Crystal & Space group & System & Theory & Remark & Result \\
\hline
molybdenum mononitride (MoN) & P63/mmc & Vac_Mo^{0} center, site 2a at 0 0 0, Mo-rich & DFT-r2SCAN & - & E_f -0.56 eV \\
B-ditantalum pentoxide & - & Au_Ta center & r2SCAN with HSE06 band edges & - & triple acceptor level (2-/3-) above E_v 3.18 eV; triple acceptor level (2-/3-) below E_c 1.51 eV; transition level (3-/4-) above E_v 3.29 eV; transition level (3-/4-) below E_c 1.40 eV \\
Zn3PdLa2 & Pmm2 & Vac_La^{0} center, site 1a at 0 0 0, La-rich & DFT-r2SCAN & - & unrelaxed formation energy E_f 3.16 eV; change in total magnetic moment 0.0 μB \\
Si2Se3S & Cm & Al_Si center & r2SCAN+rVV10 with HSE06 band edges & further charges may be stable & unpaired-spin count for q = 0 1; unpaired-spin count for q = -1 0.00 \\
orthorhombic perovskite yttrium orthocobaltite & - & - & DFT-r2SCAN & - & distance to the convex hull 14 meV atom⁻¹; mass per unit volume 6.37 g cm⁻³ \\
Ni4ZrSc5 & P4/mmm & (101) face, outermost layer Ni, subsurface Sc and Ni & DFT-r2SCAN & - & E_vac − E_F 3.83 eV \\
Rh2B & Pnma & (100) face, outermost layer B, subsurface Rh & DFT-r2SCAN & - & azimuthally averaged tensile surface stress 0.3 N/m \\
Cs2ZrF6 & P-3m1 & Al on Zr's site & r2SCAN with HSE06 band edges & further charges may be stable & unpaired-spin count for q = 0 1; unpaired-spin count for q = -1 0.00 \\